Relaxed structures from a DFT study of B on Ga's site next to a vacancy of Ga in GaN (P63mc)

They can include metastable forms and reference structures, such as a clean host or a free molecule. Learned potentials proposed many of the starting structures, and made any amorphous part.

A periodic cell (BGa148N150, net moment 3 μB), relaxed in r2SCAN:
299
Lattice="15.919 0 0 -7.9595 13.7863 0 0 0 15.5531" pbc="T T T"
B -0.032 1.776 0.001
Ga 12.796 1.843 0.001
Ga 3.054 1.87 0.019
Ga -1.574 4.53 0.016
Ga 4.773 4.62 0.013
Ga 7.962 4.595 0.001
Ga 11.143 4.592 0.001
Ga -3.17 7.334 -0.001
Ga -0.006 7.336 0.015
Ga 3.208 7.357 0.011
Ga 6.378 7.359 0.001
Ga 9.56 7.353 0
Ga -4.783 10.125 -0.001
Ga -1.6 10.116 0.003
Ga 1.592 10.109 -0.002
Ga 4.792 10.133 0
Ga 7.965 10.109 0.001
Ga -6.42 12.916 0.004
Ga -3.208 12.881 0.003
Ga -0.008 12.872 0
Ga 3.189 12.873 0.002
Ga 6.408 12.897 0.007
N -0.011 1.814 1.67
N 12.736 1.838 1.947
N -1.597 4.59 1.948
N -6.375 12.865 1.949
N 3.169 1.837 1.954
N 6.358 1.839 1.95
N 9.551 1.837 1.951
N 4.789 4.604 1.957
N 7.964 4.596 1.954
N 11.143 4.595 1.953
N -3.177 7.348 1.952
N -0.006 7.361 1.958
N 3.196 7.364 1.958
N 6.373 7.355 1.955
N 9.557 7.352 1.954
N -4.775 10.112 1.951
N -1.595 10.114 1.955
N 1.591 10.112 1.953
N 4.782 10.118 1.953
N 7.963 10.107 1.953
N -3.189 12.868 1.953
N -0.004 12.868 1.953
N 3.183 12.867 1.953
N 6.37 12.862 1.95
N 1.597 4.599 2.112
Ga 1.553 0.932 2.524
Ga 14.351 0.929 2.521
Ga -0.007 3.623 2.475
Ga 4.764 0.919 2.585
Ga 7.954 0.921 2.587
Ga 11.145 0.918 2.587
Ga 3.206 3.673 2.571
Ga 6.373 3.677 2.593
Ga 9.552 3.675 2.593
Ga 12.73 3.673 2.589
Ga -1.586 6.427 2.592
Ga 4.78 6.439 2.6
Ga 7.964 6.434 2.593
Ga 11.147 6.432 2.593
Ga 1.595 6.457 2.571
Ga -3.184 9.189 2.59
Ga -0.003 9.198 2.593
Ga 3.188 9.201 2.592
Ga 6.37 9.193 2.594
Ga 9.554 9.19 2.593
Ga 7.959 11.942 2.592
Ga -4.781 11.952 2.588
Ga -1.597 11.952 2.593
Ga 1.589 11.951 2.591
Ga 4.776 11.953 2.591
N 1.574 0.925 4.494
N 4.771 0.918 4.539
N 7.957 0.921 4.543
N 11.144 0.919 4.54
N 14.34 0.925 4.492
N -0.002 3.653 4.475
N 3.194 3.675 4.537
N 6.37 3.676 4.546
N 9.553 3.676 4.546
N 12.733 3.675 4.537
N -1.59 6.43 4.543
N 1.592 6.442 4.54
N 7.962 6.434 4.547
N 11.146 6.432 4.546
N -3.185 9.189 4.545
N -0.002 9.194 4.547
N 3.185 9.196 4.546
N 6.368 9.192 4.547
N 9.552 9.19 4.547
N -4.778 11.949 4.542
N -1.595 11.95 4.547
N 7.958 11.945 4.541
N 1.59 11.95 4.546
N 4.776 11.952 4.543
N 4.778 6.435 4.551
Ga 1.586 4.588 5.141
Ga -0.002 1.838 5.167
Ga 3.172 1.836 5.16
Ga 6.363 1.838 5.183
Ga 9.552 1.837 5.184
Ga 12.743 1.835 5.163
Ga -1.582 4.584 5.156
Ga 4.777 4.595 5.185
Ga 7.961 4.595 5.186
Ga 11.146 4.594 5.186
Ga -3.181 7.35 5.185
Ga 0 7.353 5.182
Ga 3.184 7.355 5.183
Ga 6.37 7.354 5.186
Ga 9.554 7.352 5.186
Ga -4.776 10.112 5.185
Ga -1.594 10.111 5.185
Ga 1.591 10.112 5.185
Ga 4.777 10.114 5.185
Ga 7.961 10.11 5.187
Ga -6.372 12.875 5.164
Ga -3.188 12.869 5.183
Ga -0.002 12.869 5.184
Ga 3.183 12.869 5.184
Ga 6.37 12.876 5.164
N -0.002 1.837 7.12
N 3.178 1.837 7.119
N 6.364 1.837 7.138
N 9.551 1.836 7.139
N 12.737 1.836 7.121
N -1.588 4.59 7.117
N 1.587 4.592 7.109
N 4.773 4.594 7.139
N 7.96 4.594 7.139
N 11.147 4.592 7.14
N -3.181 7.351 7.139
N -0.001 7.351 7.137
N 3.182 7.353 7.138
N 6.369 7.353 7.139
N 9.553 7.352 7.139
N -4.775 10.111 7.139
N -1.593 10.11 7.139
N 1.591 10.111 7.138
N 4.776 10.112 7.139
N 7.96 10.112 7.141
N -6.369 12.87 7.122
N -3.187 12.869 7.139
N -0.002 12.868 7.139
N 3.184 12.868 7.139
N 6.368 12.87 7.122
Ga 1.591 0.918 7.764
Ga 4.768 0.922 7.775
Ga 7.957 0.92 7.779
Ga 11.147 0.921 7.775
Ga 14.325 0.918 7.766
Ga 0.002 3.677 7.762
Ga 3.175 3.674 7.767
Ga 6.366 3.675 7.777
Ga 9.552 3.675 7.778
Ga 12.743 3.672 7.772
Ga -1.591 6.425 7.773
Ga 1.591 6.425 7.769
Ga 4.775 6.434 7.774
Ga 7.961 6.433 7.778
Ga 11.146 6.432 7.778
Ga -3.184 9.19 7.779
Ga -0.001 9.19 7.776
Ga 3.183 9.192 7.777
Ga 6.368 9.192 7.778
Ga 9.552 9.191 7.778
Ga -1.595 11.949 7.778
Ga 1.591 11.949 7.778
Ga -4.781 11.951 7.776
Ga 4.779 11.951 7.775
Ga 7.959 11.954 7.773
N 1.59 0.917 9.714
N 4.765 0.924 9.733
N 7.955 0.921 9.734
N 11.147 0.922 9.733
N 14.324 0.916 9.716
N 0 3.673 9.716
N 3.174 3.674 9.731
N 6.365 3.675 9.73
N 9.552 3.675 9.732
N 12.743 3.671 9.734
N -1.591 6.421 9.731
N 1.591 6.424 9.729
N 4.776 6.434 9.726
N 7.96 6.433 9.731
N 11.146 6.431 9.732
N -3.184 9.188 9.734
N -0.001 9.189 9.73
N 3.183 9.191 9.73
N 6.367 9.192 9.731
N 9.552 9.191 9.732
N -1.597 11.949 9.732
N 1.59 11.949 9.732
N -4.783 11.951 9.734
N 4.779 11.951 9.732
N 7.959 11.954 9.733
Ga -0.002 1.833 10.344
Ga 3.168 1.836 10.38
Ga 6.359 1.838 10.374
Ga 9.551 1.836 10.372
Ga 12.744 1.832 10.38
Ga -1.582 4.584 10.382
Ga 1.58 4.588 10.378
Ga 4.771 4.595 10.363
Ga 7.958 4.594 10.369
Ga 11.147 4.592 10.367
Ga -3.179 7.348 10.372
Ga 0 7.349 10.366
Ga 3.183 7.35 10.365
Ga 6.368 7.352 10.368
Ga 9.553 7.351 10.369
Ga -4.776 10.112 10.372
Ga -1.593 10.11 10.371
Ga 1.591 10.109 10.371
Ga 4.776 10.112 10.37
Ga 7.96 10.112 10.366
Ga -6.371 12.877 10.381
Ga -3.189 12.871 10.372
Ga -0.003 12.868 10.371
Ga 3.183 12.867 10.369
Ga 6.368 12.875 10.378
N -0.005 1.827 12.276
N 3.147 1.834 12.341
N 6.352 1.838 12.33
N 9.552 1.834 12.328
N 12.755 1.826 12.344
N -1.568 4.571 12.349
N 4.768 4.599 12.313
N 7.957 4.594 12.323
N 11.148 4.59 12.321
N -3.174 7.344 12.328
N -0.002 7.348 12.317
N 3.184 7.349 12.315
N 6.37 7.354 12.322
N 9.556 7.351 12.323
N -4.775 10.115 12.328
N -1.593 10.111 12.325
N 1.59 10.108 12.325
N 4.777 10.115 12.325
N 7.961 10.111 12.32
N -6.375 12.888 12.344
N -3.191 12.873 12.326
N -0.004 12.868 12.325
N 3.182 12.867 12.323
N 6.37 12.884 12.34
N 1.565 4.58 12.35
Ga 1.539 0.941 13.01
Ga 4.748 0.927 12.972
Ga 7.951 0.921 12.964
Ga 11.151 0.917 12.965
Ga 14.368 0.935 13.002
Ga 0.012 3.613 13.007
Ga 3.17 3.687 12.965
Ga 6.357 3.68 12.963
Ga 9.551 3.675 12.96
Ga 12.738 3.671 12.964
Ga -1.579 6.417 12.965
Ga 1.591 6.42 12.968
Ga 4.775 6.435 12.959
Ga 7.961 6.433 12.961
Ga 11.148 6.429 12.961
Ga -3.182 9.188 12.963
Ga -0.001 9.184 12.964
Ga 3.184 9.188 12.963
Ga 6.369 9.192 12.96
Ga 9.553 9.191 12.96
Ga 1.589 11.948 12.962
Ga 7.958 11.946 12.962
Ga -4.784 11.958 12.966
Ga -1.599 11.952 12.961
Ga 4.779 11.956 12.962
N 4.701 0.936 14.926
N 7.946 0.927 14.918
N 11.182 0.925 14.919
N -0.213 3.233 14.943
N 3.308 3.619 14.87
N 6.369 3.684 14.916
N 9.553 3.674 14.913
N 12.728 3.67 14.913
N -1.568 6.376 14.921
N 4.79 6.446 14.913
N 7.968 6.435 14.915
N 11.15 6.429 14.914
N 1.605 6.602 14.87
N -3.187 9.186 14.918
N -0.01 9.194 14.918
N 3.2 9.215 14.917
N 6.373 9.197 14.914
N 9.555 9.191 14.913
N 7.957 11.94 14.911
N -4.813 11.984 14.92
N -1.609 11.96 14.916
N 1.591 11.955 14.916
N 4.801 11.988 14.917
N 1.339 1.035 15.001
N 14.525 1.011 14.995
Ga 6.33 1.845 15.549
Ga 9.56 1.837 15.551

A periodic cell (BGa148N150, charge -1, net moment 2 μB), relaxed in r2SCAN:
299
Lattice="15.919 0 0 -7.9595 13.7863 0 0 0 15.5531" pbc="T T T"
B -0.034 1.777 0.011
Ga 6.329 1.847 0
Ga 9.561 1.838 0
Ga 12.798 1.847 0.005
Ga 3.051 1.865 0.033
Ga -1.56 4.538 0.025
Ga 4.772 4.631 0.022
Ga 7.961 4.597 0.003
Ga 11.148 4.594 0.004
Ga -3.159 7.333 -0.001
Ga 6.367 7.36 0.001
Ga 9.561 7.353 0.002
Ga -4.782 10.124 0.001
Ga -1.596 10.117 0.003
Ga 4.787 10.133 0.001
Ga 7.963 10.109 0.003
Ga -6.421 12.918 0.008
Ga -3.207 12.884 0.007
Ga -0.008 12.871 0.001
Ga 3.189 12.872 0.003
Ga 6.407 12.899 0.011
N -0.013 1.81 1.671
N 3.171 1.832 1.96
N 6.358 1.838 1.953
N 9.551 1.836 1.953
N 12.735 1.837 1.95
N -1.594 4.585 1.954
N 4.784 4.6 1.961
N 7.963 4.594 1.956
N 11.144 4.593 1.956
N -3.177 7.347 1.953
N -0.002 7.355 1.95
N 3.19 7.358 1.95
N 6.371 7.354 1.956
N 9.556 7.351 1.956
N -4.776 10.112 1.954
N -1.595 10.114 1.957
N 1.591 10.112 1.95
N 4.78 10.116 1.955
N 7.962 10.106 1.955
N -6.376 12.864 1.953
N -3.188 12.868 1.957
N -0.004 12.868 1.955
N 3.182 12.867 1.954
N 6.369 12.862 1.954
N 1.599 4.573 2.054
Ga 1.55 0.937 2.525
Ga 14.356 0.935 2.523
Ga 0.041 3.649 2.474
Ga 1.593 6.385 2.535
Ga 4.76 0.923 2.588
Ga 7.953 0.921 2.588
Ga 11.146 0.918 2.588
Ga 3.157 3.694 2.568
Ga 6.363 3.678 2.594
Ga 9.553 3.675 2.594
Ga 12.74 3.675 2.591
Ga -1.573 6.425 2.584
Ga 4.767 6.437 2.591
Ga 7.96 6.434 2.592
Ga 11.15 6.432 2.592
Ga -3.181 9.187 2.588
Ga 0.002 9.18 2.584
Ga 3.182 9.183 2.583
Ga 6.366 9.19 2.592
Ga 9.554 9.189 2.594
Ga -1.596 11.948 2.593
Ga 1.589 11.945 2.589
Ga 7.958 11.942 2.593
Ga -4.781 11.952 2.59
Ga 4.775 11.95 2.592
N 1.572 0.924 4.498
N 4.772 0.915 4.543
N 7.957 0.92 4.545
N 11.143 0.918 4.543
N 14.337 0.921 4.496
N -0.017 3.643 4.495
N 6.372 3.675 4.549
N 9.553 3.675 4.549
N 12.729 3.674 4.541
N -1.591 6.428 4.541
N 1.591 6.443 4.537
N 4.778 6.433 4.549
N 7.962 6.433 4.547
N 11.145 6.431 4.547
N -3.186 9.188 4.545
N -0.003 9.193 4.543
N 3.185 9.194 4.542
N 6.369 9.191 4.547
N 9.552 9.19 4.548
N -4.779 11.948 4.544
N -1.595 11.949 4.548
N 1.59 11.95 4.545
N 7.958 11.943 4.543
N 4.775 11.95 4.545
N 3.204 3.665 4.551
Ga 1.583 4.585 5.112
Ga -0.005 1.841 5.171
Ga 3.173 1.838 5.162
Ga 6.362 1.837 5.183
Ga 9.551 1.836 5.184
Ga 12.744 1.835 5.163
Ga -1.58 4.581 5.157
Ga 4.772 4.591 5.183
Ga 7.96 4.594 5.185
Ga 11.146 4.593 5.186
Ga -3.177 7.347 5.182
Ga 0.007 7.347 5.172
Ga 3.175 7.348 5.173
Ga 6.366 7.351 5.183
Ga 9.554 7.351 5.185
Ga -4.775 10.11 5.185
Ga -1.591 10.107 5.181
Ga 1.591 10.107 5.178
Ga 4.774 10.11 5.182
Ga 7.959 10.109 5.187
Ga -6.373 12.877 5.165
Ga -3.187 12.868 5.184
Ga -0.002 12.867 5.184
Ga 3.182 12.867 5.183
Ga 6.369 12.875 5.165
N -0.003 1.833 7.128
N 3.178 1.832 7.125
N 6.364 1.836 7.139
N 9.551 1.836 7.141
N 12.737 1.835 7.124
N -1.592 4.591 7.122
N 1.587 4.591 7.101
N 4.776 4.594 7.141
N 7.961 4.594 7.141
N 11.146 4.592 7.142
N -3.183 7.351 7.138
N -0.003 7.352 7.134
N 3.184 7.354 7.134
N 6.371 7.354 7.137
N 9.553 7.352 7.14
N -4.776 10.111 7.141
N -1.594 10.111 7.137
N 1.59 10.111 7.134
N 4.776 10.112 7.137
N 7.96 10.112 7.142
N -6.37 12.868 7.124
N -3.187 12.867 7.141
N -0.002 12.868 7.14
N 3.183 12.868 7.14
N 6.367 12.869 7.124
Ga 1.59 0.917 7.766
Ga 4.767 0.922 7.776
Ga 7.956 0.919 7.78
Ga 11.147 0.92 7.777
Ga 14.325 0.918 7.769
Ga 0.004 3.679 7.756
Ga 3.171 3.676 7.76
Ga 6.365 3.675 7.777
Ga 9.552 3.675 7.78
Ga 12.743 3.672 7.775
Ga -1.59 6.425 7.771
Ga 1.591 6.422 7.759
Ga 4.774 6.434 7.77
Ga 7.959 6.433 7.778
Ga 11.146 6.432 7.778
Ga -3.183 9.189 7.778
Ga 0 9.188 7.772
Ga 3.182 9.19 7.772
Ga 6.366 9.191 7.777
Ga 9.552 9.191 7.779
Ga -1.595 11.948 7.778
Ga 1.59 11.946 7.777
Ga 4.778 11.95 7.775
Ga -4.781 11.951 7.777
Ga 7.959 11.954 7.774
N 1.589 0.916 9.717
N 4.766 0.923 9.734
N 7.956 0.921 9.736
N 11.147 0.922 9.736
N 14.323 0.917 9.721
N 0 3.675 9.713
N 3.174 3.675 9.727
N 6.367 3.675 9.731
N 9.552 3.675 9.734
N 12.742 3.671 9.737
N -1.593 6.422 9.728
N 1.591 6.427 9.719
N 4.779 6.435 9.72
N 7.961 6.433 9.732
N 11.146 6.432 9.733
N -3.185 9.189 9.734
N -0.001 9.192 9.725
N 3.183 9.195 9.724
N 6.368 9.193 9.73
N 9.552 9.191 9.733
N 1.59 11.949 9.732
N -4.783 11.952 9.736
N -1.597 11.95 9.733
N 4.779 11.952 9.733
N 7.959 11.954 9.735
Ga -0.001 1.838 10.346
Ga 3.168 1.838 10.377
Ga 6.36 1.839 10.376
Ga 9.551 1.837 10.374
Ga 12.744 1.834 10.385
Ga -1.579 4.586 10.383
Ga 1.58 4.594 10.377
Ga 4.77 4.598 10.358
Ga 7.958 4.595 10.372
Ga 11.148 4.592 10.37
Ga -3.177 7.348 10.374
Ga 0 7.35 10.364
Ga 3.182 7.352 10.362
Ga 6.366 7.353 10.369
Ga 9.553 7.351 10.372
Ga -4.775 10.112 10.374
Ga -1.591 10.109 10.373
Ga 1.591 10.107 10.373
Ga 4.773 10.111 10.371
Ga 7.959 10.112 10.368
Ga -6.371 12.878 10.384
Ga -3.189 12.871 10.374
Ga -0.003 12.867 10.373
Ga 3.183 12.867 10.371
Ga 6.368 12.876 10.381
N -0.004 1.832 12.278
N 3.148 1.835 12.337
N 6.352 1.839 12.332
N 9.553 1.835 12.33
N 12.756 1.828 12.348
N -1.566 4.573 12.348
N 1.566 4.589 12.342
N 4.772 4.602 12.306
N 7.958 4.595 12.325
N 11.149 4.591 12.324
N -3.176 7.346 12.329
N -0.009 7.354 12.301
N 3.192 7.355 12.299
N 6.372 7.356 12.321
N 9.556 7.352 12.325
N -4.775 10.117 12.329
N -1.594 10.114 12.324
N 1.59 10.109 12.324
N 4.778 10.118 12.324
N 7.962 10.113 12.321
N -6.375 12.89 12.346
N -3.192 12.875 12.327
N -0.004 12.87 12.326
N 3.183 12.868 12.325
N 6.371 12.886 12.342
Ga 3.166 3.697 12.947
Ga 1.54 0.946 13.013
Ga 4.746 0.93 12.974
Ga 7.95 0.922 12.967
Ga 11.152 0.918 12.969
Ga 14.37 0.939 13.006
Ga 0.022 3.623 13.011
Ga 6.355 3.684 12.966
Ga 9.552 3.677 12.964
Ga 12.744 3.675 12.97
Ga -1.573 6.42 12.967
Ga 1.591 6.444 13
Ga 4.769 6.439 12.959
Ga 7.96 6.435 12.965
Ga 11.15 6.431 12.965
Ga -3.18 9.189 12.965
Ga -0.001 9.18 12.971
Ga 3.184 9.183 12.97
Ga 6.367 9.193 12.962
Ga 9.553 9.191 12.963
Ga 1.589 11.945 12.965
Ga 7.958 11.948 12.965
Ga -4.784 11.96 12.969
Ga -1.6 11.951 12.965
Ga 4.779 11.956 12.966
N 3.343 3.593 14.847
N 4.701 0.938 14.927
N 7.946 0.929 14.921
N 11.182 0.928 14.922
N -0.216 3.228 14.942
N 6.368 3.685 14.917
N 9.554 3.676 14.916
N 12.733 3.673 14.917
N -1.567 6.379 14.919
N 4.786 6.448 14.909
N 7.966 6.438 14.918
N 11.151 6.431 14.917
N 1.604 6.57 14.855
N -3.188 9.188 14.919
N -0.02 9.207 14.919
N 3.209 9.226 14.917
N 6.374 9.2 14.914
N 9.554 9.192 14.915
N 7.957 11.941 14.913
N -4.813 11.985 14.923
N -1.612 11.965 14.918
N 1.591 11.959 14.917
N 4.804 11.993 14.919
N 1.34 1.034 15.002
N 14.524 1.01 14.997
Ga 0.042 7.317 15.547
Ga 3.158 7.337 15.543
Ga 1.591 10.101 15.545

A periodic cell (BGa148N150, charge -2, net moment 1 μB), relaxed in r2SCAN:
299
Lattice="15.919 0 0 -7.9595 13.7863 0 0 0 15.5531" pbc="T T T"
B -0.024 1.776 0.003
Ga 9.561 1.839 -0.002
Ga 12.803 1.848 0.004
Ga 3.072 1.922 0
Ga -1.546 4.539 0.024
Ga 7.959 4.593 0.001
Ga 11.154 4.593 0.004
Ga -3.158 7.333 0
Ga 9.558 7.351 0.002
Ga -4.784 10.125 0.001
Ga -1.597 10.121 0.005
Ga 4.787 10.13 0.001
Ga 7.962 10.107 0.003
Ga -6.415 12.928 0.005
Ga -3.202 12.882 0.005
Ga -0.008 12.872 -0.001
Ga 3.191 12.872 0.002
Ga 6.41 12.9 0.009
N -0.013 1.812 1.67
N 3.172 1.835 1.95
N 6.359 1.838 1.949
N 9.553 1.837 1.954
N 12.736 1.838 1.951
N -1.597 4.588 1.955
N 4.783 4.6 1.951
N 7.965 4.595 1.957
N 11.144 4.594 1.957
N -3.179 7.349 1.955
N -0.008 7.365 1.955
N 3.188 7.361 1.952
N 6.371 7.354 1.955
N 9.556 7.352 1.957
N -4.777 10.112 1.955
N -1.598 10.117 1.961
N 1.591 10.114 1.952
N 4.781 10.118 1.957
N 7.962 10.106 1.957
N -6.375 12.864 1.952
N -3.188 12.866 1.959
N -0.003 12.869 1.955
N 3.183 12.868 1.955
N 6.37 12.863 1.955
N 1.583 4.591 2.099
Ga 1.558 0.945 2.511
Ga 14.361 0.938 2.52
Ga 0.041 3.655 2.477
Ga 3.147 3.702 2.541
Ga 1.588 6.391 2.54
Ga 4.754 0.929 2.576
Ga 7.95 0.924 2.584
Ga 11.147 0.92 2.587
Ga 6.354 3.682 2.58
Ga 9.551 3.676 2.592
Ga 12.741 3.677 2.59
Ga -1.572 6.427 2.584
Ga 4.762 6.429 2.58
Ga 7.957 6.433 2.589
Ga 11.15 6.432 2.592
Ga -3.182 9.188 2.589
Ga 0 9.185 2.585
Ga 3.182 9.182 2.58
Ga 6.365 9.188 2.59
Ga 9.553 9.189 2.593
Ga 1.589 11.946 2.588
Ga 7.96 11.944 2.59
Ga -4.781 11.955 2.587
Ga -1.598 11.952 2.593
Ga 4.777 11.951 2.591
N 1.571 0.924 4.493
N 4.772 0.915 4.538
N 7.958 0.921 4.543
N 11.144 0.919 4.544
N 14.336 0.92 4.496
N -0.027 3.64 4.504
N 3.205 3.665 4.544
N 6.373 3.676 4.543
N 9.553 3.675 4.549
N 12.727 3.675 4.542
N -1.592 6.429 4.544
N 4.777 6.435 4.545
N 7.962 6.434 4.547
N 11.144 6.432 4.549
N 1.589 6.458 4.548
N -3.187 9.19 4.547
N -0.005 9.198 4.546
N 3.186 9.199 4.543
N 6.369 9.192 4.547
N 9.552 9.19 4.549
N -4.779 11.948 4.544
N 7.958 11.943 4.543
N 1.59 11.952 4.546
N 4.775 11.952 4.546
N -1.595 11.95 4.55
Ga 1.583 4.588 5.09
Ga -0.004 1.841 5.171
Ga 3.172 1.843 5.153
Ga 6.359 1.84 5.176
Ga 9.551 1.837 5.183
Ga 12.746 1.836 5.163
Ga -1.581 4.581 5.161
Ga 4.769 4.591 5.175
Ga 7.957 4.593 5.181
Ga 11.145 4.593 5.186
Ga -3.177 7.348 5.183
Ga 6.363 7.35 5.179
Ga 0.006 7.351 5.176
Ga 3.175 7.351 5.173
Ga 9.552 7.351 5.185
Ga -4.776 10.112 5.185
Ga -1.592 10.11 5.183
Ga 1.591 10.108 5.178
Ga 4.774 10.111 5.181
Ga 7.958 10.11 5.186
Ga -6.372 12.881 5.16
Ga -3.188 12.872 5.181
Ga -0.002 12.869 5.183
Ga 3.183 12.868 5.183
Ga 6.369 12.876 5.164
N -0.003 1.831 7.128
N 3.178 1.831 7.119
N 6.365 1.836 7.134
N 9.551 1.836 7.14
N 12.737 1.836 7.125
N -1.594 4.592 7.125
N 1.587 4.592 7.091
N 4.777 4.595 7.135
N 7.961 4.594 7.138
N 11.146 4.592 7.143
N -3.184 7.352 7.139
N -0.006 7.354 7.138
N 3.185 7.356 7.134
N 6.371 7.354 7.135
N 9.553 7.352 7.141
N -4.776 10.111 7.141
N -1.595 10.111 7.139
N 1.591 10.112 7.135
N 4.777 10.113 7.137
N 7.96 10.112 7.142
N -6.37 12.867 7.121
N -3.187 12.867 7.138
N -0.001 12.868 7.14
N 3.184 12.868 7.14
N 6.367 12.869 7.125
Ga 1.592 0.918 7.765
Ga 4.766 0.924 7.774
Ga 7.955 0.921 7.78
Ga 11.147 0.921 7.778
Ga 14.327 0.919 7.77
Ga 0.008 3.68 7.754
Ga 3.17 3.677 7.754
Ga 6.363 3.676 7.774
Ga 9.551 3.676 7.78
Ga 12.744 3.673 7.777
Ga -1.59 6.426 7.774
Ga 1.591 6.42 7.756
Ga 4.774 6.433 7.769
Ga 7.958 6.432 7.777
Ga 11.146 6.432 7.78
Ga -3.183 9.189 7.78
Ga 0 9.188 7.775
Ga 3.182 9.188 7.774
Ga 6.366 9.19 7.777
Ga 9.552 9.191 7.78
Ga -1.596 11.949 7.779
Ga 1.59 11.947 7.779
Ga 4.779 11.95 7.776
Ga -4.781 11.952 7.777
Ga 7.96 11.954 7.774
N 1.589 0.914 9.712
N 4.768 0.922 9.728
N 7.956 0.921 9.735
N 11.148 0.922 9.736
N 14.324 0.916 9.721
N 0.003 3.674 9.709
N 3.176 3.673 9.716
N 6.369 3.674 9.725
N 9.553 3.675 9.734
N 12.743 3.671 9.739
N -1.593 6.422 9.73
N 1.592 6.426 9.715
N 4.779 6.435 9.716
N 7.961 6.433 9.73
N 11.146 6.431 9.734
N -3.184 9.188 9.734
N -0.001 9.192 9.726
N 3.183 9.195 9.725
N 6.368 9.192 9.73
N 9.552 9.19 9.734
N -1.596 11.95 9.732
N 1.591 11.949 9.733
N -4.783 11.951 9.734
N 4.78 11.952 9.733
N 7.959 11.953 9.734
Ga 0.003 1.839 10.347
Ga 3.169 1.84 10.381
Ga 6.357 1.84 10.379
Ga 9.551 1.837 10.376
Ga 12.746 1.833 10.387
Ga -1.573 4.585 10.386
Ga 1.588 4.592 10.386
Ga 4.768 4.595 10.362
Ga 7.955 4.593 10.374
Ga 11.149 4.591 10.373
Ga -3.176 7.347 10.377
Ga 0.004 7.347 10.367
Ga 3.182 7.348 10.365
Ga 6.363 7.35 10.372
Ga 9.552 7.35 10.373
Ga -4.774 10.113 10.375
Ga -1.589 10.109 10.376
Ga 1.591 10.105 10.377
Ga 4.773 10.109 10.375
Ga 7.958 10.112 10.37
Ga -6.37 12.88 10.386
Ga -3.188 12.874 10.376
Ga -0.003 12.868 10.375
Ga 3.184 12.867 10.374
Ga 6.369 12.876 10.383
N -0.002 1.831 12.276
N 3.148 1.824 12.324
N 6.352 1.839 12.33
N 9.554 1.835 12.33
N 12.757 1.828 12.348
N -1.561 4.571 12.349
N 1.576 4.586 12.334
N 4.777 4.604 12.296
N 7.961 4.593 12.324
N 11.153 4.59 12.325
N -3.175 7.345 12.331
N -0.009 7.353 12.301
N 3.192 7.353 12.298
N 6.373 7.355 12.321
N 9.557 7.35 12.326
N -4.775 10.115 12.329
N -1.593 10.113 12.324
N 1.591 10.108 12.326
N 4.778 10.117 12.325
N 7.961 10.111 12.322
N -6.376 12.886 12.346
N -3.19 12.872 12.325
N -0.003 12.869 12.327
N 3.184 12.868 12.326
N 6.372 12.885 12.342
Ga 4.741 0.933 12.985
Ga 7.947 0.924 12.97
Ga 11.153 0.919 12.971
Ga 14.376 0.941 13.007
Ga 1.547 0.95 13.015
Ga 0.042 3.626 13.014
Ga 3.18 3.685 13.01
Ga 6.348 3.685 12.976
Ga 9.552 3.677 12.966
Ga 12.751 3.676 12.972
Ga -1.567 6.419 12.97
Ga 1.593 6.43 13.017
Ga 4.766 6.43 12.963
Ga 7.958 6.432 12.966
Ga 11.151 6.43 12.967
Ga -3.179 9.188 12.967
Ga 0.001 9.175 12.977
Ga 3.183 9.175 12.977
Ga 6.366 9.189 12.965
Ga 9.553 9.19 12.964
Ga 1.589 11.943 12.968
Ga 7.96 11.947 12.968
Ga -4.782 11.961 12.97
Ga -1.6 11.951 12.968
Ga 4.781 11.954 12.968
N 4.717 0.908 14.929
N 7.952 0.927 14.921
N 11.186 0.928 14.923
N -0.214 3.225 14.938
N 3.294 3.612 14.854
N 6.387 3.687 14.919
N 9.565 3.677 14.917
N 12.74 3.675 14.919
N -1.569 6.383 14.921
N 4.784 6.442 14.908
N 7.968 6.437 14.918
N 11.152 6.431 14.918
N 1.587 6.596 14.859
N -3.19 9.188 14.921
N -0.028 9.22 14.921
N 3.213 9.229 14.921
N 6.375 9.196 14.916
N 9.554 9.19 14.916
N 7.96 11.939 14.915
N -4.813 11.98 14.923
N -1.608 11.96 14.919
N 1.594 11.959 14.919
N 4.807 11.993 14.92
N 1.34 1.032 15
N 14.523 1.007 14.996
Ga 6.32 1.851 15.541
Ga 4.714 4.587 15.541
Ga 0.043 7.331 15.547
Ga 3.149 7.322 15.539
Ga 1.592 10.097 15.544
Ga 6.357 7.347 15.551
